DFT results

compound; symmetry; method; result
orthorhombic Al2InN3; Cmc2_1, orthorhombic; the study of doping limits (r²SCAN+rVV10, against HSE06's band edges); "n-type doping limit below the conduction-band bottom -0.62 eV; p-type doping limit above the valence-band top 0.30 eV"
beta-NaFeO2-type CdGeN2; -; the study of doping limits (r²SCAN+rVV10, against HSE06's band edges); "n-type doping limit below the conduction-band bottom -1.17 eV; p-type doping limit above the valence-band top 1.47 eV"
orthorhombic AlCsO4Ti; Imm2, orthorhombic; the study of doping limits (r²SCAN, against HSE06's band edges); n-type doping limit below the conduction-band bottom 1.21 eV
MgCd3S4; P-43m; the study of doping limits (r²SCAN+rVV10, against HSE06's band edges); "n-type doping limit below the conduction-band bottom -0.56 eV; p-type doping limit above the valence-band top 0.20 eV"